{"compound": "pristine molybdenum (110) substrate", "system": "F atom (bonded to 3 Mo of the surface) of adsorbed atomic F, coverage 0.89 per nm²", "method": "r2SCAN on r2SCAN+rVV10 geometries", "ground-state q_Bader(F) [e]": -0.75, "net Bader charge of the core-ionized fluorine atom, core-hole charge included [e]": -0.09, "ΔN_Bader of the adsorbate (core-hole state minus ground state, overestimates charge transfer)": 0.34}